Calculated properties

According to DFT-HSE06, manganese replacing hafnium (Mn_Hf) in m-hafnia (charge -2, spin 5/2, about C1 symmetry, nucleus: O with 2 Hf at 1.96 to 2.05 Å and 1 Mn at 2.09 Å, 2.09 Å from the atom with the most spin) has an isotropic ¹⁷O hyperfine coupling a of -7.97 MHz, an axial ¹⁷O hyperfine coupling b (A∥ = a + 2b) of -1.25 MHz, a quadrupole coupling eQVzz/h of ¹⁷O of 0.43 MHz, a field-gradient asymmetry η of 0.37, a net spin on the atom (in its Voronoi cell) of 0.053 electrons and a net s spin on the atom (in its PAW sphere) of 0.004 electrons.